| compound | space group | case | method | remark | orbital contribution to the transverse MR ratio (3-axis avg., B·λ = 100 T·nm) [%] | orbital contribution to the transverse MR ratio (3-axis avg., B·λ = 1000 T·nm) [%] | longitudinal orbital magnetoresistance Δρ/ρ at Bℓ = 100 T nm, averaged over three axes [%] | longitudinal orbital magnetoresistance Δρ/ρ at Bℓ = 1000 T nm, averaged over three axes [%] |
|---|---|---|---|---|---|---|---|---|
| face-centered cubic Ir | - | r2SCAN structure | r²SCAN + Boltzmann transport with a constant mean free path | not checked against measurements | 0.43 | 15 | 0.15 | 5.9 |
| rock-salt ZrN | Fm-3m | r2SCAN structure | r²SCAN + SOC + Boltzmann transport with a constant mean free path | not checked against measurements | 0.56 | 9.0 | 0.33 | 3.4 |
| hexagonal LaAuSn | P6₃mc | r2SCAN structure | HSE06 + Boltzmann transport with a constant mean free path | not checked against measurements; its Fermi surface is small, so slight doping could change this greatly | 2.5 | 120 | 0.51 | 9.5 |
| tetragonal SrCd₂Ge₂ | I4/mmm | r2SCAN structure | r²SCAN + SOC + Boltzmann transport with a constant mean free path | not checked against measurements | 2.6 | 68 | 1.2 | 16 |
| hexagonal Hf₆PtAl₂ | P6̄2m | r2SCAN structure | r²SCAN + SOC + Boltzmann transport with a constant mean free path | not checked against measurements | 0.98 | 31 | 0.58 | 17 |
| rhombohedral TaBe₃ | R3̄m | r2SCAN structure | r²SCAN + SOC + Boltzmann transport with a constant mean free path | not checked against measurements | 1.5 | 51 | 0.92 | 26 |
| tetragonal Li₂LaTa₂O₇ | I4/mmm | r2SCAN structure | r²SCAN + SOC + Boltzmann transport with a constant mean free path | not checked against measurements | 0.33 | 21 | 0.069 | 2.0 |
| hexagonal Zr₅Pb₃Te | P6₃/mcm | r2SCAN structure | r²SCAN + SOC + Boltzmann transport with a constant mean free path | not checked against measurements | 3.2 | 120 | 1.3 | 38 |